Computed values

ZnTiN2 (zinc titanium nitride) in Pna2_1, neutral zinc vacancy, Zn-rich by r2SCAN → formation energy 5.27 eV
CdZn2Te3 in Cc, neutral zinc vacancy, Zn-rich by r2SCAN → formation energy 2.59 eV
CsAsSe3 in P2_1, neutral arsenic vacancy, As-rich by r²SCAN+rVV10 → formation energy 1.26 eV
ZnNi2S4 in Fd-3m, neutral Zn vacancy, Zn-rich by r2SCAN → formation energy 2.32 eV
In2Ga4O9 in P-3c1, neutral oxygen vacancy, O-rich by r2SCAN → formation energy 4.40 eV
perovskite barium tin oxide, neutral oxygen vacancy, O-rich by r2SCAN → formation energy 4.41 eV
KAuI3 in P2_1/c, neutral iodine vacancy, I-rich by r²SCAN+rVV10 → formation energy 0.96 eV
Sr2AgZn in Amm2, neutral strontium vacancy, Sr-rich by r2SCAN → formation energy 1.61 eV
LiLa4AuO8 in Cmmm, neutral lanthanum vacancy, La-rich by r2SCAN → formation energy 11.76 eV
CsBi4Se7 in C2/m, neutral selenium vacancy, Se-rich by r2SCAN → formation energy 0.59 eV
Sr5Ge2N6 in C2/c, neutral N vacancy, N-rich by r2SCAN → formation energy 1.84 eV
LuTiTaO6 in P21/c, neutral O vacancy, O-rich by r2SCAN → formation energy 6.13 eV
HfMnGe in P-62m, neutral manganese vacancy, Mn-rich by r2SCAN → formation energy 1.85 eV
PtTi3N2 in P63/mmc, neutral N vacancy, N-rich by r2SCAN → formation energy 3.66 eV
Ag2HgSnSeS3 in Cm, neutral sulfur vacancy, S-rich by HSE06 → formation energy 1.40 eV
BaCdSb2 in Pnma, neutral cadmium vacancy, Cd-rich by r²SCAN+rVV10 → formation energy 1.11 eV